rock-salt InP (Fm-3m), (001) surface, 13.6 Å film
functional: PET-OMat-S (machine-learned potential)
surface formation energy: 0.30 J/m^2
experimental value: InP (F-43m): surface energy 0.86 J/m² ((110) face, fracture surface energy)

In2SeS (P-3m1), sheet, 1 layer
functional: r2SCAN+D4
cleavage energy: 0.21 J/m^2

monoclinic In$_4$GaBAl$_2$Sb$_8$ (Cm)
functional: PBE
formation energy: 0.03 eV/atom

tetragonal ZrTiN$_2$ (P4/mmm), neutral interstitial H atom, 32-atom cell
functional: PBEsol
DOS within ~0.4 eV of E$_F$: 0.408 states/eV per atom

Al$_4$Ba, thin film exposing the (100) face, about 9 Å thick, with In for the outermost Al
functional: PBE
DOS within ~0.2 eV of E$_F$: 0.446 states/eV per atom

rock-salt VC (Fm-3m), Ti substituting for V, 1 in 16
functional: SCAN
remark: doubtful: it includes the strain energy of another functional's geometry
substitution energy: -0.94 eV

CuPbO2 (P4mm), sheet, 4 layers
functional: LDA
DOS within ~0.2 eV of E$_F$: 0.274 states/eV per atom

tetragonal lithium tetraselenophosphate (I-42m), (100) surface, 11.9 Å film
functional: HSE06
ionisation energy: 5.95 eV